First-principles data

Compound; Symmetry; System; Theory; Result; experiment
LaSn₂; Cmmm, orthorhombic; -; PBEsol; near-Fermi-level density of states (DOS, window half-width ≈ 0.2 eV) 0.513 states/eV per atom; -
molybdenum trioxide-II; -; -; HSE06@PBE; "computed largest Eg near the Fermi energy 3.351 eV; computed electronic gap between occupied and empty levels 3.351 eV"; MoO3 (Pnma): optical gap 3.05 eV (direct edge, optical spectra)
MnFeAuAl; F-43m; Co substituting for Au, 1 in 8; PBEsol; ΔE_sub -0.56 eV; -
ScInO₃; C2/m, monoclinic; -; PBEsol; electron effective mass m* 0.42 m_e; -